{"compound": "Y4CO", "space_group": "#10", "method": "r2SCAN+rVV10", "net magnetic moment μ [μ_B/atom]": 0.00}
{"compound": "(Ba0.75Sr0.25)2ZnWO6", "space_group": "#225", "system": "configurationally random alloy", "method": "r2SCAN meta-GGA", "mixing enthalpy [meV/atom]": 2.3, "ΔH_mix/[x(1 − x)] [eV per shared site]": 0.060, "crystal density [g/cm^3]": 7.49, "deviation from Vegard's law, (V − V_Vegard)/V_Vegard [%]": 0.0}
{"compound": "K2NaInSb2(010) surface", "space_group": "#64", "system": "K termination above Sb, from the bulk band edges", "method": "r2SCAN+rVV10", "electron affinity (EA) [eV]": 1.48}
{"compound": "ordered Mg0.25Zn0.75Se", "space_group": "#215", "system": "Zn vacancy", "method": "r2SCAN with HSE06 band edges", "free-to-bound emission linewidth at 300 K (electron capture in charge state -1) [eV]": 0.37}